Simulation summary

crystal, symmetry, functional, result
Li₂NaSSe₃Ta, "Cm, monoclinic", r²SCAN, ρ_calc 2.959 g/cc; nearest-neighbor distance averaged over all atoms 2.443 angstrom; a 8.960 angstrom; cell parameter along the b axis 8.687 angstrom; lattice parameter c 7.025 angstrom; angle β between the conventional lattice vectors a and c 92.28 degrees
Ba₂C₄CaMgO₁₂, "Pm, monoclinic", r²SCAN, ρ_calc 3.778 g/cc; nearest-neighbor distance averaged over all atoms 1.512 angstrom; a 6.614 angstrom; cell parameter along the b axis 5.119 angstrom; lattice parameter c 7.916 angstrom; angle β between the conventional lattice vectors a and c 108.3 degrees
Ta2O3, C2/c, GGA-PBEsol, ρ_calc 12.21 g/cc; nearest-neighbor distance averaged over all atoms 2.070 angstrom; a 9.301 angstrom; cell parameter along the b axis 5.233 angstrom; lattice parameter c 5.120 angstrom; angle β between the conventional lattice vectors a and c 116.5 degrees
Al₃GaGe₂Sc₃, "P6̄2m, hexagonal", r²SCAN, ρ_calc 4.477 g/cc; nearest-neighbor distance averaged over all atoms 2.633 angstrom; a 6.860 angstrom; lattice parameter c 3.920 angstrom; mean bond length between the Ga site and its 9 nearest neighbours 2.650 angstrom
AgLaCoAl2, P4/mmm, r²SCAN, ρ_calc 5.906 g/cc; nearest-neighbor distance averaged over all atoms 2.484 angstrom; a 4.491 angstrom; lattice parameter c 5.014 angstrom; mean bond length between the Ag site and its 2 nearest neighbours 2.507 angstrom
La₂Rh, "Fm3̄m, cubic", GGA-PBEsol, ρ_calc 7.471 g/cc; nearest-neighbor distance averaged over all atoms 3.018 angstrom; a 6.969 angstrom; mean bond length between the La site and its 4 nearest neighbours 3.018 angstrom
Au₂GeS₄Zn, "I4̄2m, tetragonal", r²SCAN, ρ_calc 6.479 g/cc; nearest-neighbor distance averaged over all atoms 2.330 angstrom; a 5.361 angstrom; lattice parameter c 11.78 angstrom; mean bond length between the Au site and its 4 nearest neighbours 2.498 angstrom
Ti3MoGe2, P4/mmm, r²SCAN, ρ_calc 6.763 g/cc; nearest-neighbor distance averaged over all atoms 2.715 angstrom; a 3.330 angstrom; lattice parameter c 8.522 angstrom; mean bond length between the Ge site and its 14 nearest neighbours 2.930 angstrom
Cd5ZnSSe5, R3, r²SCAN, ρ_calc 5.372 g/cc; nearest-neighbor distance averaged over all atoms 2.526 angstrom; a 7.367 angstrom; lattice parameter c 20.80 angstrom; mean bond length between the Zn site and its 4 nearest neighbours 2.466 angstrom
BaNiOS₃Sr₂, "C2/c, monoclinic", GGA-PBEsol, ρ_calc 4.318 g/cc; nearest-neighbor distance averaged over all atoms 2.323 angstrom; a 12.84 angstrom; cell parameter along the b axis 9.025 angstrom; lattice parameter c 7.387 angstrom; angle β between the conventional lattice vectors a and c 119.7 degrees
As₂BIn₃P₂, "Amm2, orthorhombic", r²SCAN, ρ_calc 5.074 g/cc; nearest-neighbor distance averaged over all atoms 2.322 angstrom; a 3.996 angstrom; cell parameter along the b axis 8.071 angstrom; lattice parameter c 11.51 angstrom; mean bond length between the B site and its 4 nearest neighbours 2.224 angstrom
ordered Sr₀.₈Ba₀.₂Te, "I4/mmm, tetragonal", r²SCAN, ρ_calc 4.785 g/cc; nearest-neighbor distance averaged over all atoms 3.349 angstrom; a 4.802 angstrom; lattice parameter c 33.88 angstrom; mean bond length between the Ba site and its 6 nearest neighbours 3.424 angstrom